Calculated properties

| Crystal | Symmetry | System | Theory | V/N [Å^3/atom] |
|---|---|---|---|---|
| WTiO4 | Cmmm, no. 65 | +2% uniaxial strain along [010] | DFT (PBE) | 11 |